tetragonal NiCoAl2 intermetallic (#123), lattice parameters set to RuCoAl2 values / SCAN / density of states within about 0.2 eV of the Fermi energy: 0.374 states/eV per atom / Fermi-surface average of v_F: 6.358 10⁵ m/s / degree of spin polarisation around E_F: 10.33 % / maximum site-projected spin moment: 0.860 Bohr magnetons